Calculated properties

| compound | system | method | remark | mixing enthalpy ΔH_mix with respect to Sn₂SeS₃ and Hf₂SeS₃ in the same 2D structure [meV/atom] |
|---|---|---|---|---|
| Hf₃SnSe₂S₆ | 2D form | GGA-PBE | doubtful: the cell and its end members may not have kept one structure | 38.60 |